Computed values

amorphous In-Ga-Zn oxide (In:Ga:Zn = 4:1:1), In atom (neighbours O at 2.07, 2.08, 2.15 and 2.18 Å; nearest metal In at 3.16 Å; 1.89 Å from the defect) with the most spin in its sphere at an O vacancy with one H 4.0 Å away (charge 0; as H on metal; the missing O was bonded to 3 In and 1 Ga; the metals nearest to the vacant site are In at 1.8 Å, In at 1.9 Å, In at 2.5 Å, In at 3.3 Å and In at 3.4 Å) by r²SCAN (remark: not checked against measurements; a learned potential made the glass; it may ionize in a larger cell; this method's Ga and In couplings were 30 to 70% too small in two measured radicals; the isotropic part lacks core polarization; this form is never the stable one in HSE06) → A_iso(¹¹⁵In) 1748 MHz, ¹¹⁵In hyperfine coupling tensor principal component (smallest in magnitude) 1692 MHz, ¹¹⁵In HFCC (intermediate-magnitude principal component) 1697 MHz, A_max(¹¹⁵In) (hyperfine principal value of largest magnitude) 1856 MHz
amorphous indium gallium zinc oxide with an atomic ratio of In:Ga:Zn = 1:3:2, In atom (neighbours O at 2.10, 2.11, 2.11, 2.15 and 2.21 Å; nearest metal Ga at 3.04 Å; 4.73 Å from the defect) at an O vacancy holding one H (charge 0; as H on metal; the missing O was bonded to 1 In and 2 Ga; nearest metals Ga at 1.7 Å, In at 2.2 Å, Ga at 2.8 Å, Ga at 2.8 Å and Ga at 3.3 Å) by LAK on r²SCAN geometries (remark: not checked against measurements; a learned potential made the glass; the isotropic part lacks core polarization; this form is never the stable one in HSE06) → A_iso(¹¹⁵In) 51.3 MHz, ¹¹⁵In hyperfine coupling tensor principal component (smallest in magnitude) 50.0 MHz, ¹¹⁵In HFCC (intermediate-magnitude principal component) 50.4 MHz, A_max(¹¹⁵In) (hyperfine principal value of largest magnitude) 53.6 MHz
amorphous indium gallium zinc oxide with an atomic ratio of In:Ga:Zn = 3:1:2, In atom (neighbours O at 2.12, 2.12, 2.15 and 2.29 Å; H at 2.05 Å; nearest metal Zn at 3.21 Å; 2.05 Å from the defect) at an O vacancy with one H 2.2 Å away (charge 0; as H on metal; the missing O was bonded to 2 In and 1 Ga; the metals nearest to the vacant site are Ga at 1.7 Å, In at 2.0 Å, In at 2.4 Å, Ga at 3.4 Å and Zn at 3.5 Å) by HSE06 on r²SCAN geometries (remark: not checked against measurements; a learned potential made the glass; this method's Ga and In couplings were 30 to 70% too small in two measured radicals; the isotropic part lacks core polarization; this form is never the stable one in HSE06) → A_iso(¹¹⁵In) 271 MHz, ¹¹⁵In hyperfine coupling tensor principal component (smallest in magnitude) 245 MHz, ¹¹⁵In HFCC (intermediate-magnitude principal component) 250 MHz, A_max(¹¹⁵In) (hyperfine principal value of largest magnitude) 320 MHz
amorphous In-Ga-Zn oxide (In:Ga:Zn = 2:1:1), metal with the most spin at an O vacancy holding one H (charge 0; with one electron trapped on metals) by r²SCAN (remark: not checked against measurements; a learned potential made the glass; this method's Ga and In couplings were 30 to 70% too small in two measured radicals; the isotropic part lacks core polarization; such forms are almost never the stable ones; most sites may ionize in a larger cell) → ¹¹⁵In isotropic hyperfine interaction, mean over 7 In sites 3488 MHz, ¹¹⁵In contact hyperfine constant (min over sites where that atom is In, N = 7) 1586 MHz, isotropic ¹¹⁵In HFCC (maximum over 7 sites with In as that atom) 7224 MHz, 1σ spread of ¹¹⁵In A_iso over 7 sites where that metal is In 2110 MHz